We ran SevenNet-0 (machine-learned potential) on SrTi₂HfO₆ (Imm2) and found that its lowest Γ-point phonon frequency excluding acoustic modes (imaginary reported as negative) is -116.2 cm^-1.